{"formula": "AgSc(SeO₄)₂", "sg": "C2/m", "case": "hole carriers", "xc": "HSE06+SOC", "remark": "The holes are so heavy that they may hop rather than move in bands, which the calculation assumes", "peak thermoelectric power factor per relaxation time at 300 K [×10¹⁰ W/(m K² s)]": 9.3, "peak thermoelectric power factor per relaxation time at 600 K [×10¹⁰ W/(m K² s)]": 8.6, "peak thermoelectric power factor per relaxation time at 900 K [×10¹⁰ W/(m K² s)]": 7.0}